Simulation summary

## ZrNbSi2 (space group Pmc21)
GGA-PBEsol results
cell volume per atom: 16.1 Å³ per atom

## WNbCSi (space group R3m, rhombohedral), +3.6% (0001) biaxial strain, out-of-plane dimension fixed
GGA-PBE results
DOS within ~0.2 eV of EF: 0.780 states/eV per atom
mean carrier speed at the Fermi energy: 3.736 10⁵ m/s
strain energy per atom: 44.12 meV atom⁻¹
⟨σ∥⟩ (tension positive): 13.29 GPa

## FeCoPtNi (space group Pmmm, orthorhombic), -1.5% strain applied along the [010] axis
GGA-PBEsol results
lattice parameter along the a axis: 3.615 angstrom
cell parameter along the b axis: 3.562 angstrom
unit-cell parameter c: 3.712 angstrom
volumetric mass density: 12.80 g/cm3
average nearest-neighbor distance ⟨dNN⟩: 2.538 angstrom
distance from nickel to the closest atom in its first coordination shell: 2.538 angstrom

## PbZrO2I2 (space group P4mm)
GGA-PBE results
hole conductivity effective mass (directional harmonic mean): 0.561 m₀

## Sr2TiPbO6 (space group P4/mmm, tetragonal)
r²SCAN results
remark: without LO-TO splitting
highest Γ-point phonon frequency: 774 cm-1

## EuPbS2 (space group R-3m), -1.5% biaxial strain in the (0001) plane
SevenNet-l3i5 (machine-learned potential) results
strain energy per atom: 2.831 meV atom⁻¹
⟨σ∥⟩ (tension positive): -1.149 GPa

## PbSiP2 (space group R3m)
rVV10 results
cell volume per atom: 26.7 Å³ per atom

## MgHg5S3Se3 (space group P3m1, trigonal)
GGA-PBEsol results
E_f: -0.37 eV per atom

## Bi2Se3 (space group Pnma, orthorhombic)
GGA-PBE results
CBM effective mass: 0.27 m₀
expt.: Bi2Se3 (R-3m): electron mass 0.16 m_e (density-of-states, from transport, extrapolated to band edge)

## BaHgS2 (space group R-3m, rhombohedral)
r²SCAN results
CBM effective mass: 0.43 m₀

## ZrSnSe4, sheet, +1% uniaxial strain in its plane, at right angles to a shortest lattice vector
r²SCAN results
DOS within ~0.2 eV of EF: 0.161 states/eV per atom

## ordered In0.5Ga0.5S (space group P-6m2, hexagonal), +0.75% equibiaxial strain in (0001)
PBE+D3(BJ) results
calculated electronic band gap: 0.89 eV

## Pb3SSe2 (space group Immm, orthorhombic)
DFT-LDA results
remark: doubtful: it includes the strain energy of another functional's geometry
E_f: -0.55 eV per atom

## Tl2BiSbS4 (space group C2/m, monoclinic)
HSE results
calculated lowest direct bandgap: 0.414 eV

## GaLuO3 (space group Imm2, orthorhombic)
HSE results
calculated electronic band gap: 4.63 eV

## ordered Cd0.5Zn0.5Te (space group P3m1, trigonal)
GGA-PBE results
min. optical phonon freq. at Γ (imag. as negative): 31.28 cm-1

## ScBN2 (space group P3m1, trigonal), fixed AlBN2 cell
TASK results
calculated lowest direct bandgap: 2.584 eV

## tetragonal perovskite PbVO3, moments aligned ferromagnetically
optB86b-vdW results
net magnetic moment μ: 0.20 μB/atom

## cubic TlCaF3, fixed CsCaF3 cell
PET-OMat-S (machine-learned potential) results
vL (polycrystal): 3.615 km s⁻¹
isotropic aggregate VS: 2.011 km s⁻¹
Debye characteristic temperature from elastic data: 248.8 K

## NbMoSeTe3 (space group P3m1, trigonal)
DFT-LDA results
DOS within ~0.2 eV of EF: 0.663 states/eV per atom

## Rb2NiTe2 (space group Immm), +1% uniaxial strain along [010]
GGA-PBE results
cell volume per atom: 35.1 Å³ per atom

## LiMg2 (space group P-6m2, hexagonal)
PET-OMat-S (machine-learned potential) results
Voigt–Reuss–Hill shear modulus: 15.75 GPa
Young's modulus (Voigt–Reuss–Hill average): 39.53 GPa
energy relative to the P-3m1 phase: -11.08 meV atom⁻¹

## chalcopyrite CuInSe2 (space group I-42d, tetragonal)
GGA-PBEsol results
lattice parameter along the a axis: 5.767 angstrom
unit-cell parameter c: 11.61 angstrom
volumetric mass density: 5.786 g/cm3
average nearest-neighbor distance ⟨dNN⟩: 2.452 angstrom
distance from copper to the closest atom in its first coordination shell: 2.396 angstrom
d_max from Cu to its first coordination shell: 2.396 angstrom
expt.: a = 5.785, c = 11.57 Å (chalcopyrite, 298 K), density 5.77 g/cm³ (chalcopyrite)

## In4Al2P5As (space group Pm, monoclinic)
GGA-PBE results
volumetric mass density: 4.139 g/cm3
average nearest-neighbor distance ⟨dNN⟩: 2.476 angstrom
lattice parameter along the a axis: 5.829 angstrom
cell parameter along the b axis: 4.122 angstrom
unit-cell parameter c: 12.41 angstrom
cell angle beta (conventional cell): 90.08 deg

## IrCu (space group P-6m2, hexagonal)
GGA-PBEsol results
remark: without LO-TO splitting
highest Γ-point phonon frequency: 250 cm-1

## NbMo (space group R-3m)
PET-OMat-S (machine-learned potential) results
cell volume per atom: 17.5 Å³ per atom

## La2O2Te (space group I4/mmm, tetragonal), -2% equibiaxial strain in (001)
GGA-PBE results
remark: without LO-TO splitting
highest Γ-point phonon frequency: 429 cm-1

## KLiS (space group P6_3/mmc, hexagonal)
GGA-PBE results
cell volume per atom: 23.3 Å³ per atom

## CdO, sheet
DFT-LDA results
work function: 4.73 eV

## ordered Mg2Si0.5Ge0.5 (space group R-3m, rhombohedral), +1.6% equibiaxial strain in (0001)
GW (G₀W₀@PBE) results
calculated electronic band gap: 0.45 eV

## AlIn5As6 (space group Cm, monoclinic), +2% strain applied along the [010] axis
PBE+D3(BJ) results
strain energy per atom: 2.344 meV atom⁻¹
tension-positive uniaxial stress: 1.381 GPa

## CaSb2TiS6 (space group R3, rhombohedral)
GGA-PBEsol results
hole conductivity effective mass (directional harmonic mean): 0.540 m₀